Compound, System, Functional, Remark, Gibbs free energy change for the reaction at 25 °C [kJ/mol]
the aqueous reaction HF + H4O6Si2 (SMILES O[Si]1(O)O[Si](O)(O)O1) → Si(OH)3(OSiF(OH)2), "undissociated molecules at 1 mol/L in pure water, no explicit solvent", DLPNO-CCSD(T)/CBS//B3LYP-D4 plus ωB97M-V/SMD solvation, checked against only a few measurements; the continuum hydrates HF too weakly, -114.0
aqueous reaction H3PO4 + Sc(OH)2(OScF(OH)(H2O))(H2O) → ScF(OH)(OP(O)(OH)2)(H2O) + Sc(OH)3(H2O), "purely implicit solvation in pure water, undissociated molecules at 1 M", DLPNO-CCSD(T)/CBS//B3LYP-D4 plus ωB97M-V/SMD solvation, checked against only a few measurements, -14.6
H3PO4 + Si(OH)(SiH3)3 → H2O + Si(SiH3)3(OP(O)(OH)2) in aqueous solution, "purely implicit solvation in pure water, undissociated molecules at 1 M", ωB97M-V/C-PCM//B3LYP-D4, checked against only a few measurements, 2.3
the aqueous reaction H2O + GeF(OH)2(SiH3) → GeF(OH)3 + SiH4, "undissociated molecules at 1 mol/L in pure water, no explicit solvent", PBE0-D3(BJ)/SMD//B3LYP-D4, checked against only a few measurements, -9.7